Within r2SCAN+rVV10, Tl2TcBr6 (space group Fm-3m) is found to have a D_calc of 6.12 g/cm³.
monoclinic barium copper indium phosphide BaCuInP2 (space group #12) was studied in r2SCAN (remark: elastically unstable), where its D_calc equals 5.13 g/cm³.
rhombohedral barium iron fluoride BaFeF6 (space group #166) was studied in r2SCAN+U, where its D_calc equals 4.57 g/cm³.
hexagonal BaYbSi4N7 (space group #186) was studied in r2SCAN, where its D_calc equals 5.61 g/cm³.
orthorhombic strontium tin germanide Sr3Sn2Ge2 (space group #71) was studied in r2SCAN, where its D_calc equals 4.97 g/cm³.
Within r2SCAN+U, trigonal strontium chromium niobium oxide Sr3Cr2NbO9 (space group #164) is found to have a D_calc of 5.63 g/cm³.
Within r2SCAN, monoclinic silver palladium fluoride Ag2PdF7 (space group #15) is found to have a D_calc of 4.95 g/cm³.
orthorhombic barium gadolinium oxide BaGdO3 (space group #74) was studied in r2SCAN, where its D_calc equals 6.80 g/cm³.
Within r2SCAN+rVV10, orthorhombic barium bismuth scandium sulfide Ba2BiScS5 (space group #36) is found to have a D_calc of 4.79 g/cm³.
Bi5Zr2O12 (space group C2/m) was studied in r2SCAN, where its D_calc equals 8.06 g/cm³.
tetragonal silver palladium platinum fluoride AgPdPtF6 (space group #102) was studied in r2SCAN, where its D_calc equals 6.48 g/cm³.
Within r2SCAN+rVV10, SO2Cl2 (space group Fdd2) is found to have a D_calc of 2.16 g/cm³.